Computed values

crystal; space group; theory; result
Mg5Pd6Sn; Cmmm; r²SCAN; "reflectance at 450 nm 39 %; reflectance at 550 nm 58 %; reflectance at 633 nm 71 %; reflectance at 650 nm 74 %"
Y2Pd9Ag; P4/mmm; r²SCAN; "imaginary part of the interband dielectric function at 3 eV 16; imaginary part of the interband dielectric function at 5 eV 7.7"
KMnBr4; P-1; r²SCAN+U+rVV10; "electric field gradient Vzz at K -1.19 ×10²¹ V/m²; K-site field-gradient asymmetry parameter 0.60; absolute value of the nuclear quadrupole coupling constant of potassium 1.73 MHz; frequency of the uppermost K NQR line 0.915 MHz; electric field gradient Vzz at Mn -0.76 ×10²¹ V/m²; Mn-site field-gradient asymmetry parameter 0.30"
Pr2Ni2In; P4/mbm; r²SCAN; average volume per atom 22 Å³ per atom